Fe Σ3(111) grain boundary co-doped with C and W
functional: PBE
solute segregation energy: -0.669 eV per solute
embrittlement potency: -0.489 eV per solute
grain boundary expansion: 0.858 angstrom